adsorbed AlCl3 → adsorbed AlCl2 + adsorbed Cl on Al/Sc-terminated Al3Sc(111) bearing 2.5 Me-amd ligands per nm², 2.03 nm² cell, Me-amd: N,N'-dimethylacetamidinate
functional: harmonic transition-state theory on RPBE//rev-vdW-DF2
remark: the saddle has no imaginary mode on a rigid slab; the layer rearranges into a higher form than its reference, and a lower one may exist; may be too fast, as any rise to the separated fragments isn't counted
log10 of the reactive uptake coefficient at 300 °C, excluding site blocking by the layer: -6.3

dissociation of Ir(CH2CHCH2)(CO)3* into Ir(CO)3* and CH2CHCH2* on the Ir(211) surface precovered with CH2CHCH2 at 2.2 nm⁻², 1.82 nm² surface supercell
functional: harmonic transition-state theory on optB88-vdW//rev-vdW-DF2
remark: the same calculation in rev-vdW-DF2 missed its lab check on clean surfaces' barriers; only an estimate, as no saddle converged; may be too fast, as any rise to the separated fragments isn't counted
log10 of the reactive uptake coefficient at 300 °C, excluding site blocking by the layer: 0.0

SiH2Cl2* → SiHCl2* + H* on Cl-precovered, Si-terminated TaSi2(10-12) (9.2 Cl/nm²), 1.53 nm² surface supercell
functional: harmonic transition-state theory on RPBE//rev-vdW-DF2
remark: the layer has a lower arrangement that the search missed; the barrier may be too high, as the path starts above the reactants' lowest state; the surface itself rearranges; counts from the reactant's rearranged layer; the top may be too high, as its layer is in a higher form than the reactant's; may include a further rebuilding of the surface; the layer is metastable
log10 of the reactive uptake coefficient at 300 °C, excluding site blocking by the layer: -34.3

the reaction SiH3N(CH3)2* → N(CH3)2* + SiH3* on Si-terminated tetragonal MoSi2(112) precovered with 1.8 C6H6 per nm², 1.65 nm² cell
functional: harmonic transition-state theory on RPBE//rev-vdW-DF2
remark: the barrier may be too high, as the path starts above the reactants' lowest state; the surface itself rearranges; any barrier to entering the layer is left out; may be too fast, as any rise to the separated fragments isn't counted
log10 of the reactive uptake coefficient at 300 °C, excluding site blocking by the layer: -21.5

the reaction Ru(cymene)(chd)* → Ru(cymene)* + chd* on Ru(0001) precovered with 10.1 H per nm², 1.59 nm² cell, chd: 1,3-cyclohexadiene, cymene: p-cymene
functional: harmonic transition-state theory on r²SCAN+rVV10//rev-vdW-DF2
remark: the same calculation in rev-vdW-DF2 missed its lab check on clean surfaces' barriers; the layer rearranges into a higher form than its reference, and a lower one may exist; the search may have missed a lower arrangement of the layer; the path may rise further; any barrier to entering the layer is left out; only an estimate, as no saddle converged; may be too fast, as any rise to the separated fragments isn't counted
log10 of the reactive uptake coefficient at 300 °C, excluding site blocking by the layer: -0.1

the reaction TiF4* → TiF3* + F* on Si-terminated C54-TiSi2(111) precovered with 17.6 H per nm², 1.36 nm² cell
functional: harmonic transition-state theory on rev-vdW-DF2
remark: this method missed its lab check on clean surfaces' barriers; the layer has a lower arrangement that the search missed; the surface itself rearranges; the layer rearranges into a higher form than its reference, and a lower one may exist; the search may have missed a lower arrangement of the layer; may include a further rebuilding of the surface; may be too fast, as any rise to the separated fragments isn't counted
log10 of the reactive uptake coefficient at 300 °C, excluding site blocking by the layer: -10.0

surface reaction CH3OH_ads → CH2OH_ads + H_ads on Mo(110) with 7.1 × 10¹⁴ cm⁻² of preadsorbed CO, 1.12 nm² surface supercell
functional: harmonic transition-state theory on optB88-vdW//rev-vdW-DF2
remark: the same calculation in rev-vdW-DF2 missed its lab check on clean surfaces' barriers; any barrier to entering the layer is left out
log10 of the reactive uptake coefficient at 300 °C, excluding site blocking by the layer: -0.6

the reaction Ni(CH2CHCH2)(Cp)* → Ni(CH2CHCH2)* + (Cp)* on Ni-terminated δ-Ni2Si(100) (axes b < a < c) precovered with 4.8 I per nm², 1.05 nm² cell
functional: harmonic transition-state theory on RPBE//rev-vdW-DF2
remark: the layer rearranges into a higher form than its reference, and a lower one may exist; may be too fast, as any rise to the separated fragments isn't counted
log10 of the reactive uptake coefficient at 300 °C, excluding site blocking by the layer: -30.7

reaction Al(CH3CH(CH2)CH3)3* → Al(CH3CH(CH2)CH3)2* + CH3CH(CH2)CH3* on Al/Ni-terminated NiAl(110) precovered with 1.8 CH3CH(CH2)CH3 per nm², 1.64 nm² surface supercell
functional: harmonic transition-state theory on RPBE//rev-vdW-DF2
remark: may be too fast, as any rise to the separated fragments isn't counted
log10 of the reactive uptake coefficient at 300 °C, excluding site blocking by the layer: -18.2

reaction SiH2I2* → SiH2I* + I* on Si-terminated IrSi(011) (axes b < a < c) precovered with 2.5 CH2CHCH2 per nm², 1.57 nm² surface supercell
functional: harmonic transition-state theory on r²SCAN+rVV10//rev-vdW-DF2
remark: the same calculation in rev-vdW-DF2 missed its lab check on clean surfaces' barriers; any barrier to entering the layer is left out; the saddle is mainly another motion than the bond's breaking
log10 of the reactive uptake coefficient at 300 °C, excluding site blocking by the layer: -7.5

Si2Cl6(ads) → SiCl2SiCl3(ads) + Cl(ads) on NiSi2(111) (Si termination, Si precoverage 15.6 nm⁻²), 1.15 nm² surface supercell
functional: harmonic transition-state theory on RPBE//rev-vdW-DF2
remark: may be too fast, as any rise to the separated fragments isn't counted
log10 γ at 300 °C, γ = reaction probability per gas-surface collision: -18.2

surface reaction HCHO_ads → CH2_ads + O_ads on Rh(111) with 3.0 × 10¹⁴ cm⁻² of preadsorbed PF3, 1.01 nm² surface supercell
functional: harmonic transition-state theory on RPBE//rev-vdW-DF2
remark: any barrier to entering the layer is left out
log10 of the reactive uptake coefficient at 300 °C, excluding site blocking by the layer: -11.6